Within optB86b-vdW, the (112̄0) surface plane of YScAu₂Ga₂ (#164) (8.8-Å-thick slab) is found to have a work function of 4.4 eV.
Within DFT-r2SCAN, a neutral As vacancy (8-fold site) in CsMg4As3 (P4/mmm) (32-atom cell) (remark: doubtful) is found to have a net spin moment of the cell of 0.998 μB.
Within DFT-PBEsol, Zn₂SnSe₄ (#111) is found to have an energy of formation of -0.5 eV per atom.
The (0 1 0) surface plane of NiGeP₃ (#9) (5.3-Å-thick slab) was studied in DFT-HSE06, where its density of states within about 0.2 eV of the Fermi level equals 0.402 states/eV per atom.
ZrPdSi (P31m) was studied in DFT-r2SCAN, where its density of states within about 0.4 eV of the Fermi level equals 0.454 states/eV per atom.
Within DFT (LDA), a neutral Rh antisite on the Ru site (Rh_Ru) in RuRh₂Al₃ (#123) (24-atom supercell, elemental reference states) (remark: doubtful: it includes the strain energy of another functional's geometry) is found to have a defect formation energy of -1.0 eV.
Within DFT-HSE06, As replacing S (As_S) (site 2 of 4) in SnBi₄S₇ (#164) (substituted fraction x = 1/21) (remark: doubtful: it includes the strain energy of another functional's geometry) is found to have a substitution energy of 1.2 eV.
Co₃Ag₃Cu (#160) was studied in DFT-PBEsol, where its net moment equals 0.7 μB per atom.
C replacing O (C_O) (site 1 of 3) in Sr₃Fe₂O₇ (#139) (substituted fraction x = 1/28) was studied in DFT-r2SCAN, where its density of states within about 0.4 eV of the Fermi level equals 0.148 states/eV per atom, its net spin moment of the cell equals 29.22 μB and its largest spin moment on one atom equals 3.424 μB.
Within HISS, Al replacing Sn (Al_Sn) in Hf₂ZrSnSe₈ (#156) (substituted fraction x = 1/4) (remark: doubtful) is found to have a net spin moment of the cell of 1 μB.
SnSeO₅ (#15) was studied in DFT-PBEsol, where its mean electronic relative permittivity equals 3.625 and its long-wavelength refractive index (mean over directions) equals 1.904.
Within r2SCAN+rVV10, the (0 0 1) surface plane of dinickel boride (Ni₂B) (#62) (9.3-Å-thick slab) is found to have a surface energy of 2.7 J/m².